At the RPBE on rescaled r2SCAN geometries level, an isolated [2-1-10] wire in vacuum, 1.21 nm in diameter, of hexagonal MoP (P-6m2, no. 187) (26 atoms per unit cell, composition Mo13P13) (remark: not checked against measurements) shows an E − E_bulk per atom at 0 K of 0.624 eV atom⁻¹ and an excess energy normalized by the nominal surface area at 0 K of 2.08 J/m².
At the PBEsol ΔSCF on r2SCAN+rVV10 geometries level, a surface Zn atom (bonded to 3 O, and to Cl of the adsorbate; 1.7 Å below the adsorbate-free surface's top heavy atom) beside reacted Si2Cl6 (split into Cl5Si2 (on O and Zn) and Cl (on Ga)) on bare non-crystalline InGaZnO4 (surface coverage 0.86 nm⁻²) (remark: its lab check passed, but had no case like this; one small patch, and a learned potential made the glass; other products may be lower) shows a Zn 2p3/2 BE shift from the substrate signal of 0.49 eV.
At the HISS level, N on O's site in amorphous In-Ga-Zn oxide (In:Ga:Zn = 1:2:1) (at an O site originally bonded to Ga at 1.84 Å, Zn at 1.92 Å, In at 2.10 Å) (remark: a learned potential made the glass; not checked against measurements, and a related check on crystals missed; one site in one model; includes a lasting rearrangement of the glass) shows a reaction energy E_r for occupying the vacant O site from ½N2 (charge state going from 0 to -1, electron chemical potential at the CBM, negative if downhill) of -0.77 eV and a reaction energy E_r for occupying the vacant O site from ½N2 (charge state going from +2 to -1, electron chemical potential at the CBM, negative if downhill) of -1.31 eV.
According to transition-state theory on optB88-vdW//r2SCAN+rVV10, the reaction Mo(NMe2)4 → C8H23MoN4* + H* (by C-H scission; Mo(NMe2)4 = tetrakis(dimethylamido)molybdenum) at a full inhibitor layer of butanethiol (bound by BuSH → C4H9* + S* + ½ H2; 2.7 per nm²) on bare W(110) (1.48 nm² cell, gas at 10 Pa) (remark: not checked against measurements; with estimated vibrations) has an Arrhenius parameter E_a for the rate constant from the adsorbed state at 250 °C of 1.00 eV, a log10(k/s⁻¹) from the adsorbed state at 250 °C of -1.0, a log10 of the reverse rate constant in s⁻¹ at 250 °C of 5.4 and a log10 of the fraction of impinging molecules that react at 250 °C of -9.4.
At the optB88-vdW//rev-vdW-DF2 level, the reaction SiClOC(CH3)(CHC(CH3)(O))* → acac* + SiCl* on Co/Si-terminated CoSi(100) (acac: acetylacetonate) (remark: the same calculation in rev-vdW-DF2 missed its lab check; the saddle has no imaginary mode on a rigid slab) shows an E_a from the adsorbed reactant of 0.63 eV.
According to r2SCAN+rVV10, the reaction B-O + NH3 → B-NH2 + H-O of one molecule with one B-O bond in Si30B8O72 model of borosilicate glass with four B for every 15 Si (at one 1.36 Å bond picked for a low transition state, with the attacked B bonded to 3 O, and the leaving O to 1 B and 1 Si at an angle of 141° to the bond, with the molecule beside it, before it reacts) (remark: the glass is a bond-switching model) has a separation between the B under attack and the departing O of 1.43 Å, an internuclear distance r between the attacked boron and the nitrogen of the attacking molecule of 1.64 Å, a d(N_molecule–H_transferred) of 1.02 Å and a distance d(O–H) between the leaving and transferred atoms of 2.63 Å.
According to LC-ωPBE-D3(BJ)/SMD//B3LYP-D4, the breaking of the Si-N bond by HF2⁻(aq) in SiN_x modeled as the cluster Si(NH2)2F-NHSiH3 (extra explicit waters: 6, etchant: 1 M, mechanism: associative) (remark: this method missed its lab check; probably overstates the barrier, as another protonated group would leave first; ωB97M-V's Si-N barriers are far below those from measured etch rates) has a Gibbs free energy barrier at 25 °C (largest rise from the reactants or any preceding minimum) of 49.8 kJ mol⁻¹ and a log10 of the Eyring rate constant per bond (s⁻¹) at 25 °C and 1 M etchant of 4.1.
According to GGA-PBEsol, the hcp Ru(0001) / B32 LiAl(110) junction (from bottom to top, interface supercell of 14:3 surface cells, strain no more than 2.2%, close-packed rows 4° off those of the crystal before) (remark: the same calculation in r2SCAN missed its lab check; an idealized interface; a lower structure may exist) has a W_a for LiAl over Ru of 3.50 J/m².
According to GGA-PBEsol, C40 TaSi2 (P6222) (remark: not checked against measurements) has an electron-phonon coupling strength λ of 0.387, an a-axis transport EPC constant of 0.385, a transport electron-phonon coupling strength λ_tr for current along c of 0.344 and an ω_log of 23.1 meV.
According to RPBE//r2SCAN+rVV10, the removal of one surface atom as Ni(g) on initially clean NiAl(110) after adsorption of 4.3 F atoms per nm² (cell area 0.92 nm²) (remark: not checked against measurements; a rebuilt layer, which a real surface needn't reach; an upper bound) has a minimum removal energy over the sites sampled, any ligands coming from the surface of 4.41 eV.
According to LAK, ScCuGe (P-62m) (r2SCAN structure) has an average Fermi velocity of 4.11 ×10⁵ m/s.
According to r2SCAN+rVV10, the reaction InCH3(g) → InCH3* (adsorption of a growth species) on H-covered GaN(0001) surface (0.75 ML H coverage, 1.05 nm² surface cell) (remark: not checked against measurements) has an adsorbate binding energy E_b (negative if bound) of -2.35 eV.
At the B2GP-PLYP-D3(BJ)//ωB97X-D3(BJ) level, cleavage of the SnHCl2–H bond in gas-phase SnH2Cl2 (remark: not checked against measurements) shows a BDE at 0 K of 2.95 eV.
At the r2SCAN+rVV10 level, the vanadium substitutional V_Pt in free-standing ML 1T-PtSe2 (remark: a lower bound, as the guest's own compounds aren't counted; not checked against measurements) shows a defect formation energy in the neutral charge state, Pt-rich limit, bulk bcc V as the V reservoir of -0.69 eV and a defect formation energy in the neutral charge state, Se-rich limit, bulk bcc V as the V reservoir of -1.76 eV.
At the GGA-PBEsol level, the tetragonal (P42/nmc) phase of Hf0.5Zr0.5O2 doped with Eu on 18.8% of cation sites, with 4.69% of the O sites vacant for charge compensation (fully relaxed, single Hf13Zr13Eu6O61 SQS) (remark: not checked against measurements; the tetragonal cell is distorted, and is tetragonal only on average; nearer to cubic than to tetragonal; 4f levels left out) shows a calculated band gap (counting any defect levels) of 3.90 eV.
According to r²SCAN, interstitial H in amorphous Ga-Zn-O with an Ga/Zn atomic ratio of 1/5 (model 2 (150 atoms/cell), Fermi level at E_C, reservoir ½H2) (remark: a learned potential made the glass; not checked against measurements; the trap may ionise in a larger cell) has a lowest formation energy over all sites for a hydroxyl next to two trapped electrons at charge -1 of 0.15 eV.
According to PBEsol on HSE06 geometries, F on C's site next to a vacancy of C in 4H-SiC (P63mc) (4H polytype, charge +2, spin 1/2, on the quasi-cubic site of C and the quasi-cubic site of C, about C1 symmetry, nucleus: Si with 2 C at 2.01 to 2.04 Å and 3 Si at 2.35 to 2.65 Å, 2.65 Å from the atom with the most spin) has a spin density integrated over the atom's Voronoi cell of 0.114 electrons.
At the PBEsol on r2SCAN geometries level, a single interstitial Ag atom in a-TaC (starting positions at the largest voids, after relaxation, mean over sites) (remark: the same calculation in r2SCAN missed its lab check; a learned potential made the glass; other atoms move most in some hops; the glass settled further at some sites; some hops don't start from their lowest state; single hops understate the barrier to diffusion) shows an E_m of the easiest single hop of 1.72 eV and a transition-state solution energy for the easiest hop, relative to bulk silver of 2.30 eV.
According to rev-vdW-DF2//r2SCAN+rVV10, the reaction [C4H6O2]H* + RuO4 → [C4H6O2]ORuO2(OH)* at a full inhibitor layer of butanoic acid (bound by nPrCOOH → C4H7O2* + ½ H2; 6.1 per nm²) on clean Cu(111) (supercell area of 1.48 nm²) (remark: not checked against measurements; an unconfirmed saddle) has a ΔE‡ relative to the separated reactants of 0.70 eV.
At the r²SCAN level, CoSi2 (Fm-3m) (fluorite-type structure, in biaxial tension in (110), equal strains in the plane, free along its normal) (remark: past the first instability in r2SCAN) shows a strain energy E_s at biaxial strain ε = 6% of 66.3 meV/atom, a strain energy E_s at biaxial strain ε = 8% of 105.0 meV/atom, a strain energy E_s at biaxial strain ε = 10% of 151.4 meV/atom, a strain energy E_s at biaxial strain ε = 12% of 208.7 meV/atom, a strain energy E_s at biaxial strain ε = 13.5% of 258.2 meV/atom and a strain energy E_s at biaxial strain ε = 13.8% of 266.8 meV/atom.
According to ωB97X-D3(BJ), gaseous HfCl3(OSiMe3)⁺ (doublet, cation of: trichloro(trimethylsiloxo)hafnium) has a Hirshfeld spin population on the trimethylsiloxo ligand of 0.99.
According to r²SCAN, a C_O-H_i pair in monoclinic Ga2O3 (charge +1, at a 3-fold site of O, C1 symmetry, local vibrational mode: the 2nd highest of 4, a bend or wag of H across its bond to O) has a harmonic frequency shift on replacing the defect's hydrogen with deuterium of -376.5 1/cm, a harmonic H/D frequency ratio with the defect's H replaced by D of 1.382 and a harmonic isotopic shift on replacing ¹⁶O with ¹⁸O at a site 1.04 Å from the defect's H of -1.9 1/cm.
According to DD-r2SCAN, As_Hf in monoclinic HfO2 (P21/c, no. 14) (overall spin moment 0 μB when the defect charge is -3, 1 μB when it is -4) (remark: one charge is never the lowest (negative U); the same atoms are lower as another defect; a lower electronic state was found; it has rearranged away from the named sites; such values missed their lab check) has a vertical excitation energy from the defect level to the CBM, initial charge state -4 of 3.59 eV.
According to RPBE//r2SCAN+rVV10, the reaction Si-H* + SiMe3(NC4H8) → Si-SiMe3* + pyrrolidine (ligand exchange on a hydrogen-ended surface) on H-covered Si(100)-(2×1) at 1 ML (one H per dimer atom) (surface supercell of 1.18 nm²) (remark: not checked against measurements) has an activation barrier relative to the adsorbed state of 1.50 eV, a ΔE_TS with reactants at infinite separation as reference of 1.87 eV, a barrier for the back reaction of the adsorbed products of 1.19 eV and an overall activation energy, largest rise from any state to a later one, with desorption included of 1.87 eV.